First-principles data

We ran r2SCAN meta-GGA on Sn2Pd6Se (P-62m) and found that its ε1 at 633 nm is -5.6 and its imaginary permittivity ε″ at 633 nm is 15.
We ran r2SCAN with spin–orbit coupling on HgAgLiI4 (I-4) and found that its valence-band split-off energy is 0.75 eV, its valence-band spin splitting Δv is 0.00 meV, its spin-splitting energy ΔE (CB) is 0.00 meV and its spin-splitting coefficient αCB is 0.12 eV Å.
We ran HSE06 hybrid DFT on TaTl2LiS4 (C2) and found that its calculated band-gap energy is 2.53 eV.
We ran r2SCAN meta-GGA on Zn4Ag5Ca2 (Immm) and found that its avg. Bader vol. (Ca) is 14.8 Å3, its avg. Bader vol. (Ag) is 23.5 Å3 and its avg. Bader vol. (Zn) is 17.8 Å3.
When PuLuSe2 (R-3m) is calculated with r2SCAN meta-GGA, the formation energy from the elements is -1.90 eV atom⁻¹.
We ran HSE06 hybrid DFT on SnAg2NaCl8 (P2/m) and found that its magnitude of the largest Ag magnetic moment within atomic spheres is 0.21 μB and its magnitude of the largest Cl magnetic moment within atomic spheres is 0.16 μB.
We ran r2SCAN meta-GGA on WPd6Pt (Amm2) and found that its shortest W–Pt distance is 2.71 Å, its shortest Pd–Pt distance is 2.72 Å and its dNN(Pd–Pd) is 2.73 Å.
We ran r2SCAN meta-GGA on Cr6MoV5 (Cmmm) and found that its intraband plasma frequency is 5.28 eV, its Fermi-surface rms average of vF is 4.02 ×10⁵ m/s, its product of resistivity and mean free path is 7.98 ×10⁻¹⁶ Ω m², its ωp,min is 4.89 eV, its largest principal value of ωp is 5.87 eV and its ρλ product along the best axis is 6.49 ×10⁻¹⁶ Ω m².
We ran r2SCAN meta-GGA on Ru2AgSrO8 (C2/m) and found that its V/N is 16.4 Å³/atom.
When Sn2BaGeBr8 (P2/m) is calculated with r2SCAN+rVV10 shifted to the HSE06 gap, the refractive index n (λ → ∞) is 2.24, the high-frequency dielectric constant is 5.02, the index of refraction at 589 nm is 2.43, the zero-frequency electronic birefringence Δn(0) is 0.062, the birefringence value (Δn) at λ = 589 nm is 0.128 and the direct absorption onset at α = 1 μm⁻¹ is 2.83 eV.
We ran HSE06 hybrid DFT on CoFr3O3 (P21/m) and found that its calculated band-gap energy is 3.17 eV.
We ran r2SCAN+rVV10 on TiInPdTe3 (P21/m) and found that its electric field gradient Vzz at Pd is -4.25 ×10²¹ V/m², its asymmetry parameter of the electric field gradient at Pd is 0.28, its modulus of the palladium nuclear quadrupole coupling e²Qq/h is 67.9 MHz, its highest pure quadrupole resonance frequency of palladium is 20.1 MHz, its electric field gradient Vzz at In is 3.52 ×10²¹ V/m² and its asymmetry parameter of the electric field gradient at In is 0.10.